Formula & Symmetry & Method & Computed band gap in the semiconducting spin channel [eV] \\
\hline
RbPdIrO$_{6}$ & P312, trigonal & r2SCAN & 0.75 \\